Task: estimate the DFT (r2SCAN) result for La2HfO5 (C2/c).
Answer: pressure coefficient of the band gap dE_g/dP 9.3 meV/GPa, calculated volumetric deformation potential of the energy gap -1.35 eV, calculated derivative of the smallest direct gap with respect to ln V -1.06 eV and incompressibility K 145 GPa

Task: estimate the r2SCAN+rVV10 result for C17H11N3 (P-1).
Answer: first-neighbor distance r(C–H) 1.08 Å, first-neighbor distance r(C–N) 1.28 Å and shortest C–C bond length 1.38 Å

Q: What does r2SCAN+rVV10 shifted to the HSE06 gap give for ScKGeCl₆ (P3̄1c)?
A: The ordinary refractive index at 589 nm is 1.94 and the refractive index nc at 589 nm is 1.84.

Task: estimate the DFT (r2SCAN) result for γ-ZrH (P4₂/mmc).
Answer: abs. cross section per particle volume (small sphere in water, 400–700 nm) 17 μm²/μm³ and abs. cross section per particle volume (small sphere in water, 700–1350 nm) 6.1 μm²/μm³